Computed values

crystal & space group & system & theory & remark & result & experimental value \\
\hline
ordered Nb$_{2}$In$_{0.5}$Ga$_{0.5}$ & C2/m & - & hybrid DFT (HSE06) & without LO-TO splitting & top optical phonon 223 cm-1 & - \\
orthorhombic CuGeO$_{3}$ & - & uniaxial ε_[010] = -1.5%, ε$_{⊥}$ = 0 & PBEsol+DMFT & not the ground state & largest lasting moment of a d shell in the paramagnet 0.858 μB; largest instantaneous moment of a d shell 0.938 μB & - \\
Mg4ZnO5 & Immm & at 2 GPa & WC & - & volume 9.5 Å³/atom & - \\
Ni$_{2}$ZrSi$_{2}$ & I4/mmm & (001)-plane biaxial strain: +1.2% & DFT-PBEsol & - & density of states within about 0.2 eV of the Fermi level 0.555 states/eV per atom; energy relative to the unstrained cell 2.648 meV/atom; mean in-plane stress, positive in tension 2.750 GPa & - \\
GaMn$_{2}$Si & P4/mmm & - & AM05 & - & density of states within about 0.2 eV of the Fermi level 0.672 states/eV per atom; mean Fermi velocity 3.568 10⁵ m/s; spin polarisation near the Fermi level -48.87 %; largest spin moment on one atom 1.920 μB & - \\
TiSnPtS6 & P3m1 & +5.4% shear strain between [1-100] and [11-20] & PET-MAD-S 1.6+D3(BJ) (machine-learned potential) & - & lowest optical phonon at the zone centre (negative if imaginary) 27.43 cm⁻¹ & - \\
Ni$_{2}$ZnSb & Fm-3m & lattice fixed to that of MgNi$_{2}$Sb & DFT (r2SCAN) & - & density of states within about 0.2 eV of the Fermi level 0.357 states/eV per atom; mean Fermi velocity 6.916 10⁵ m/s; largest spin moment on one atom 0.000 μB & - \\
ZrSe$_{2}$ & R-3m & lattice fixed to that of ZrS$_{2}$ & r2SCAN+rVV10 & doubtful: the gap is so narrow that the bands may be crossed or inverted & theoretical band gap 0.08 eV & unstrained ZrSe2 (P-3m1): optical gap 1.2 eV (nominal composition, actually Se-deficient, optical measurements) \\
Tl$_{2}$MoNaF$_{6}$ & Fm-3m & - & DFT-PBEsol & - & largest spin moment on one atom 1.880 μB & - \\
In$_{2}$MnCr$_{3}$ & P4mm & - & r2SCAN+SOC & doubtful & theoretical band gap 0.00 eV & - \\
AlBAs$_{2}$ & R3m & P = 15 GPa & CHGNet 0.3.0 (machine-learned potential) & - & volume 15.9 Å³/atom & - \\
GaSrSb & P3m1 & - & DFT-PBEsol & doubtful: the gap is so narrow that the bands may be crossed or inverted & theoretical band gap 0.14 eV & - \\